1. Ga-Zn-O in the amorphous phase (Ga:Zn at. ratio 1:5), O atom (bonded to 1 Ga and 3 Zn; 3.09 Å from the defect) at an O vacancy (charge 0; the missing O was bonded to 1 Ga and 3 Zn; nearest metals Ga at 1.5 Å, Zn at 1.6 Å, Zn at 2.7 Å, Zn at 2.8 Å and Zn at 3.1 Å): HSE06 on r2SCAN geometries (remark: such values missed their lab check; a learned potential made the glass) ¹⁷O NMR quadrupolar coupling parameter C_Q -2.60 MHz
2. In-Zn-O in the amorphous phase (In:Zn at. ratio 1:2), Zn atom (bonded to 4 O; 2.50 Å from the defect) at an O vacancy (charge +2; the missing O was bonded to 2 In and 2 Zn; nearest metals In at 2.4 Å, In at 2.4 Å, Zn at 2.5 Å, Zn at 2.5 Å and Zn at 2.8 Å): HSE06 on r2SCAN geometries (remark: such values missed their lab check; a learned potential made the glass; includes a lasting rearrangement of the glass) ⁶⁷Zn C_Q -36.2 MHz
3. Al3Cu2 (P-3m1, no. 164), free-standing (11-20) nanofilm (thickness 0.61 nm), 3 atomic layers, 300 K, current along [0001], by projection on atomic spheres: DFT-r2SCAN layer-resolved ballistic conductance fraction (layer 1 from the top, mixed Al–Cu plane) 34.6 %, layer-resolved ballistic conductance fraction (layer 2 from the top, mixed Al–Cu plane) 30.7 %
4. zinc-blende GeSi, phosphorus-for-germanium substitution adjacent to an oxygen interstitial, an ordered alloy, charge 0, spin 1/2, about Cs symmetry: DD-PBE0 on HSE06 geometries (remark: this charge is never the stable one; probably depends on the cell's size; sensitive to the k-mesh) N↑ − N↓ summed over all Ge atoms 0.28 electrons, N↑ − N↓ summed over all O atoms 0.02 electrons, N↑ − N↓ summed over all P atoms 0.10 electrons, N↑ − N↓ summed over all Si atoms 0.59 electrons